La<sub>2</sub>PbSnO<sub>6</sub> (space group R3) by SevenNet-0 (machine-learned potential) (remark: without LO-TO splitting) -> highest Γ-point phonon frequency 526 1/cm
Hg<sub>2</sub>Zn<sub>6</sub>S<sub>7</sub>Se (space group P3m1) by Stillinger-Weber (force field) (remark: without LO-TO splitting) -> highest Γ-point phonon frequency 458 1/cm